Compound & Case & Theory & Remark & Adsorption energy penalty vs. the clean surface (positive = weaker binding) [eV] \\
\hline
atomic H adsorbed on Si-terminated CoSi2(111) precovered with 6.1 Si per nm² & 1.49 nm² cell & r²SCAN+rVV10//rev-vdW-DF2 & the same calculation in rev-vdW-DF2 missed its lab check on clean surfaces; the surface itself rearranges; the clean surface's cell may differ in width & -0.31 \\
AlI3 adsorbed on Al/Rh-terminated RhAl(110) precovered with 4.9 I per nm² & 1.01 nm² cell & optB88-vdW//rev-vdW-DF2 & the same calculation in rev-vdW-DF2 missed its lab check on clean surfaces; an adsorbed state may be short-lived; it may split as it lands; the clean surface was searched harder than the layer & 2.33 \\
adsorbed Si2Cl6 on iPr-dad-precovered (0.6 nm⁻²) Co/Si-terminated CoSi(100) & 1.56 nm² cell, iPr-dad: 1,4-diisopropyl-1,4-diazabutadiene & r²SCAN+rVV10//rev-vdW-DF2 & the same calculation in rev-vdW-DF2 missed its lab check on clean surfaces; an adsorbed state may be short-lived; the slab's lower magnetic state isn't used; the clean surface's cell may differ in width & 0.25 \\
Ir(hfac)(CO)2 adsorbed on Ir(211) precovered with 5.5 O per nm² & 1.82 nm² cell, hfac: hexafluoroacetylacetonate & RPBE//rev-vdW-DF2 & the same calculation in rev-vdW-DF2 missed its lab check on clean surfaces; the layer rearranges into a higher form than its reference, and a lower one may exist; an adsorbed state may be short-lived; the search may have missed a lower arrangement of the layer & 3.08 \\
NH2(ads) on Mo(110) with an initial acetylacetonate coverage of 1.7 per nm² & 1.75 nm² cell, acac: acetylacetonate & optB88-vdW//rev-vdW-DF2 & the same calculation in rev-vdW-DF2 missed its lab check on clean surfaces; the search may have missed a lower arrangement of the layer; the clean surface's cell may differ in width & 0.02 \\
Rh(Me-amd)(CO)2 adsorbed on Rh(111) precovered with 1.9 Me-amd per nm² & 1.57 nm² cell, Me-amd: N,N'-dimethylacetamidinate & RPBE//rev-vdW-DF2 & the same calculation in rev-vdW-DF2 missed its lab check on clean surfaces; a ligand is bound by another atom than usual; it binds differently on the clean surface & 0.97 \\
Si3H8 adsorbate on the Si termination of TaSi2(10-12) with an existing N(CH3)2 adlayer (3.9 N(CH3)2 nm⁻²) & in-plane cell area 1.53 nm² & optB88-vdW//rev-vdW-DF2 & the same calculation in rev-vdW-DF2 missed its lab check on clean surfaces; an adsorbed state may be short-lived; it may split as it lands; it binds differently on the clean surface & 0.41 \\
atomic H adsorbed on Al-terminated θ-CuAl2(001) precovered with 10.9 H per nm² & in-plane cell area 1.83 nm² & RPBE//rev-vdW-DF2 & the same calculation in rev-vdW-DF2 missed its lab check on clean surfaces; the clean surface's cell may differ in width & 0.30 \\